Relaxed structures from a DFT study of the recoil ejection of GaBr from the surface of a rearranged form of amorphous InGaZnO4 with OH, then modified (OH replaced by Br: 5.2 per nm²)

They can include metastable forms, forms that only their symmetry keeps from distorting, and reference structures, such as a clean host or a free molecule. Many lattices were held, and may come from another functional. Learned potentials proposed many of the starting structures, and made any amorphous part.

A slab (6 Br, 12 Ga, 8 H, 12 In, 49 O and 12 Zn atoms), relaxed in r2SCAN with the first 49 atoms held:
99
Lattice="10.829 0 0 0.3179 10.7511 0 0 0 25.9" pbc="T T F"
H 6.159 1.301 2.038
H 9.985 6.903 2
O 6.706 1.677 2.732
H 1.831 8.44 2.737
O 10.09 6.826 2.95
O 8.868 9.608 3.05
H 6.772 5.285 3.134
O 2.513 8.651 3.381
H 3.297 10.146 3.561
Zn 3.717 7.121 3.902
Zn 6.086 3.032 4.03
O 6.423 4.947 3.963
O 2.601 5.678 4.016
In 7.698 0.346 4.124
Zn 0.766 6.134 4.088
Ga 9.493 8.29 4.071
O 3.888 10.652 4.162
O 5.386 7.717 4.442
O 4.489 2.702 5.114
O 0.259 7.92 5.051
O 1.716 3.176 5.243
Zn 1.709 9.127 5.236
Ga 4.83 9.322 5.173
O 7.258 2.042 5.269
In 2.622 1.39 5.402
H 9.552 5.044 5.396
O 10.501 5.272 5.447
O 6.345 10.305 5.376
O 8.415 7.617 5.45
In 3.377 4.463 5.578
In 6.727 6.307 5.645
O 9.246 10.389 5.787
O 0.994 0.127 5.881
O 3.435 8.629 6.243
In 5.629 1.426 6.6
O 8.09 4.944 6.619
O 4.987 5.459 6.582
Ga 10.218 0.599 6.681
O 9.913 2.411 6.734
Zn 8.079 2.971 6.749
In 10.23 7.105 6.838
In 7.68 9.351 6.783
In 0.573 3.853 6.89
O 3.678 0.929 7.12
O 2.184 5.177 7.183
Zn 4.381 7.154 7.381
O 6.287 7.765 7.385
O 6.467 2.804 7.964
Zn 2.419 8.977 7.968
O 0.572 8.509 7.877
O 6.613 0.101 7.956
O 10.348 5.529 8.211
O 1.54 2.425 8.27
Zn 5.669 4.582 8.291
Ga 8.623 4.942 8.449
O 8.791 8.311 8.422
O 10.012 0.319 8.524
Ga 2.932 1.244 8.89
O 3.279 7.326 8.904
Ga 10.276 9.313 9.109
O 8.946 3.264 9.207
O 7.136 5.713 9.207
Ga 7.158 7.571 9.209
In 2.354 5.442 9.304
O 3.008 10.136 9.38
H 10.896 6.398 9.523
In 6.559 1.264 9.595
In 10.746 2.057 9.551
O 4.284 4.629 9.681
O 4.463 1.696 9.901
Zn 4.08 8.584 10.133
O 5.939 8.68 10.107
O 0.68 6.644 10.265
O 1.639 1.391 10.664
Ga 4.806 3.294 10.805
O 1.341 4.201 10.851
O 10.839 9.686 10.851
O 7.878 10.746 10.925
O 6.634 2.915 11.042
Ga 8.423 3.332 11.029
O 8.115 7.795 11.138
Zn 1.96 10.285 11.123
O 9.138 4.973 11.371
O 9.724 2.085 11.47
Ga 7.002 9.248 11.533
Ga 10.986 5.391 11.66
Zn 9.225 0.286 11.858
Br 2.741 8.137 12.231
In 1.813 2.673 12.294
Ga 8.483 6.453 12.334
Zn 10.887 8.375 12.252
O 3.884 3.358 12.416
O 10.282 6.72 12.82
H 4.366 2.938 13.144
Br 5.958 9.584 13.527
Br 2.199 0.584 13.726
Br 6.836 5.735 13.741
Br 9.841 9.917 13.936
Br 0.637 4.175 13.995
